Simulation summary

B2GP-PLYP-D3(BJ)//ωB97X-D3(BJ) gives the gas-phase dissociative ionization e⁻ + Ru(chd)(CO) → Ru(CO)⁺ + chd + 2 e⁻ (chd: 1,3-cyclohexadiene) (remark: not checked against measurements) a thermochemical threshold energy at 0 K of 10.65 eV.

PBE0-D3(BJ) gives the gas-phase reaction Sn(EtCp)2 → Sn(EtCp) + EtCp a shortest Sn-C distance to the leaving ligand in the reactant of 2.551 Å, a longest Sn-C distance to the leaving ligand in the reactant of 2.878 Å, a total Wiberg-Mayer bond order to the leaving ligand of 0.96, a Bader charge on the leaving ligand in the reactant of -0.51 e and an electronic dissociation energy to unrelaxed fragments of 304 kJ/mol.